According to r²SCAN ΔSCF on r²SCAN+rVV10 geometries, an N atom (in C6H18HfN3; bonded to 2 C and Hf; one of 2 alike) of the adsorbed product of the step Hf(NMe2)4 → Hf(NMe2)3* + NMe2* on clean Pt(111) (surface coverage 0.94 nm⁻²) (remark: not checked against measurements; the program warned about the relaxation's electronic state; the product may have lower forms) has a BE(N 1s) + Φ(adsorbate-free surface) − BE(N 1s, N bonded to 2 C and Hf in Hf(NMe2)4 gas) of 0.34 eV, an initial-state term of the nitrogen 1s core-level shift (CLS) after adding the adsorbate-free surface's work function, taking nitrogen bonded to 2 C and Hf in an isolated Hf[N(CH₃)₂]₄ molecule as zero of 2.08 eV and a final-state (screening) part of the N 1s shift (relative to N bonded to 2 C and Hf in gaseous Hf(NMe2)4, after adding the adsorbate-free surface's work function) of -1.74 eV.